Simulation summary

Ni2CrS4 (space group Imma) by r²SCAN -> states at the Fermi level 0.36 per eV per atom
monoclinic Pd6PtAu2 (space group C2/m, #12) by r²SCAN -> states at the Fermi level 1.11 per eV per atom
tetragonal HfNi15Si4 (space group P4/mmm, #123) by r²SCAN -> states at the Fermi level 0.46 per eV per atom
rhombohedral IrPd3Ga4 (space group R3, #146) by r²SCAN -> states at the Fermi level 0.39 per eV per atom
Eu3Al2As4 (space group C2/c) by r2SCAN+rVV10 -> states at the Fermi level 0.048 per eV per atom
orthorhombic ScHf2Co4Si4 (space group Immm, #71) by r²SCAN -> states at the Fermi level 0.45 per eV per atom
In7Sn2Bi3 (space group P2/m) by r2SCAN+rVV10 -> states at the Fermi level 0.44 per eV per atom
orthorhombic Hf3NiPt2GaAl2 (space group Amm2, #38) by r²SCAN -> states at the Fermi level 0.20 per eV per atom
orthorhombic Ti3Ir5 (space group Cmmm, #65) by r²SCAN -> states at the Fermi level 0.46 per eV per atom
monoclinic La2Y3Ir2 (space group C2/m, #12) by r²SCAN -> states at the Fermi level 0.97 per eV per atom
hexagonal Lu8CoIn3 (space group P63mc, #186) by r²SCAN -> states at the Fermi level 0.14 per eV per atom
orthorhombic La3Sc2Ag3 (space group Immm, #71) by r²SCAN -> states at the Fermi level 0.89 per eV per atom
Ba2PdPtIn4 (space group Amm2) by r²SCAN -> states at the Fermi level 0.41 per eV per atom
orthorhombic In3GaSn2 (space group Cmmm, #65) by r²SCAN -> states at the Fermi level 0.44 per eV per atom
FePt9Al2 (space group P4/mmm) by r²SCAN -> states at the Fermi level 0.67 per eV per atom
tetragonal Gd3Rh2Ag (space group P4/mmm, #123) by r²SCAN -> states at the Fermi level 0.60 per eV per atom
tetragonal YOs2Si2 (space group I4/mmm, #139) by r²SCAN -> states at the Fermi level 0.52 per eV per atom
monoclinic LaNiSi (space group P21/c, #14) by r²SCAN -> states at the Fermi level 0.71 per eV per atom
tetragonal V2Mn2Ga (space group I4mm, #107) by r²SCAN -> states at the Fermi level 0.29 per eV per atom
tetragonal ScTiAg (space group P4/nmm, #129) by r²SCAN -> states at the Fermi level 0.77 per eV per atom
orthorhombic Y3Ni2Si2 (space group Immm, #71) by r²SCAN -> states at the Fermi level 0.59 per eV per atom
Rb3Ni2Cl8 (space group C2) by r2SCAN+U+rVV10 -> states at the Fermi level 0.27 per eV per atom
UFeGa (space group P-62m) by r²SCAN -> states at the Fermi level 1.17 per eV per atom
SrAg2SnGe (space group I4mm) by r²SCAN -> states at the Fermi level 0.30 per eV per atom
Y2Au4Zn5 (space group Fmmm) by r²SCAN -> states at the Fermi level 0.27 per eV per atom
monoclinic Mg4Sc3Si8O24 (space group P2, #3) by r²SCAN -> states at the Fermi level 0.19 per eV per atom
tetragonal MnCoIr6 (space group P4/mmm, #123) by r²SCAN -> states at the Fermi level 0.83 per eV per atom
monoclinic ScTi2Te4 (space group C2/m, #12) by r2SCAN+rVV10 -> states at the Fermi level 0.40 per eV per atom
tetragonal Ti2CrAl (space group P4/mmm, #123) by r²SCAN -> states at the Fermi level 0.39 per eV per atom
monoclinic ThGeN (space group P21/m, #11) by r²SCAN -> states at the Fermi level 0.35 per eV per atom
Ni3PtGe4 (space group Pm) by r²SCAN -> states at the Fermi level 0.32 per eV per atom
NdPd2Si2 (space group I4/mmm) by r²SCAN -> states at the Fermi level 0.42 per eV per atom